DFT results

Q: What does RPBE give for aluminium nitride (space group P6₃mc, #186) (hexagonal wurtzite, tensile loading parallel to [10-10], cell otherwise free to deform)?
A: The σ_true at 15% tensile strain is 37.9 GPa, the σ_true at 16.2% tensile strain is 39.5 GPa, the σ_true at 16.9% tensile strain is 39.8 GPa and the σ_true at 17.2% tensile strain is 39.6 GPa.

Task: estimate the r²SCAN result for elemental silicon (space group Fd-3m, #227) (under uniaxial tension along [211], all other stress components relaxed).
Answer: σ_true at 1% tensile strain 1.73 GPa, σ_true at 2.5% tensile strain 4.28 GPa, σ_true at 5% tensile strain 8.26 GPa, σ_true at 7.5% tensile strain 12.0 GPa, σ_true at 10% tensile strain 15.2 GPa and σ_true at 12.5% tensile strain 18.0 GPa

Task: estimate the PBEsol result for elemental ruthenium (space group P6₃/mmc, #194) (uniaxial tension along [0001] superimposed on a constant hydrostatic pressure of 4 GPa, other stress components relaxed, stress and strain relative to the hydrostatic state).
Answer: σ_true at 1% tensile strain 6.17 GPa, σ_true at 2.5% tensile strain 14.9 GPa, σ_true at 5% tensile strain 27.8 GPa and σ_true at 7.5% tensile strain 38.7 GPa

Q: What does PBEsol give for aluminium (space group Fm-3m, #225) (uniaxial tension along [100] superimposed on a constant hydrostatic pressure of 4 GPa, other stress components relaxed, stress and strain relative to the hydrostatic state) (remark: past the first instability in r2SCAN)?
A: The σ_true at 35% tensile strain is 17.3 GPa, the σ_true at 37.5% tensile strain is 17.4 GPa, the σ_true at 40% tensile strain is 17.4 GPa, the σ_true at 42.5% tensile strain is 17.3 GPa, the σ_true at 45% tensile strain is 17.1 GPa and the σ_true at 47.5% tensile strain is 16.9 GPa.